DFT results

* rhodium (111) surface, bare before adsorption, with 5.4 × 10¹⁴ N atoms/cm² adsorbed, reaction 1/2 N2(g) → N(surface), 0.75 nm^2 surface supercell: RPBE//r²SCAN+rVV10 (remark: r2SCAN+rVV10 missed its lab check; r2SCAN+rVV10's magnetism here may be an artefact) ΔE<sub>r</sub> averaged over coverage from 0 to this value 0.10 eV, avg. reaction energy, initial coverage 4.0 nm⁻², final coverage as stated 0.23 eV
* Ge(100)-(2×1), with one H on each dimer atom, after replacing 3.1 H per nm² by F, reaction H(surface) + HF(g) → F(surface) + H2(g), 1.28 nm² cell: RPBE//r²SCAN+rVV10 (remark: r2SCAN+rVV10 missed its lab check on metals) ΔE<sub>r</sub> averaged over coverage from 0 to this value -0.28 eV, avg. reaction energy, initial coverage 1.6 nm⁻², final coverage as stated -0.27 eV
* diamond(111), with one H on each top C atom, after replacing 4.6 H per nm² by Cl, reaction H(surface) + HCl(g) → Cl(surface) + H2(g), 0.88 nm^2 surface supercell: RPBE//r²SCAN+rVV10 (remark: r2SCAN+rVV10 missed its lab check on metals) ΔE<sub>r</sub> averaged over coverage from 0 to this value 1.04 eV, avg. reaction energy, initial coverage 1.1 nm⁻², final coverage as stated 1.06 eV